{"formula": "additional C atom in a-Ta50Si20N30", "case": "in one cell, at the highest saddle of the easiest endless path, with nearby atoms Ta 1.98, Si 1.99, Ta 2.05, Ta 2.23 Å away", "xc": "DFT-r2SCAN", "remark": "a learned potential made the glass", "Bader charge of C [e]": -1.81, "rough partial volume of C [Å³]": 6.6, "largest displacement of a host atom (one of Ta) [Å]": 0.46}
{"formula": "MoF6* → MoF5* + F* on Mo(110) precovered with 23.2 B/nm²", "case": "periodic surface cell of 1.12 square nanometres", "xc": "harmonic transition-state theory on r2SCAN+rVV10//rev-vdW-DF2", "remark": "the same calculation in rev-vdW-DF2 missed its lab check on clean surfaces' barriers; only an estimate, as no saddle converged", "log10 of the forward rate constant in s⁻¹ (200 °C)": 11.0, "log10 of the forward rate constant in s⁻¹ (300 °C)": 11.4, "log10 of the forward rate constant in s⁻¹ (400 °C)": 11.6, "log10 of the reaction probability per collision from the gas (300 °C)": 0.0}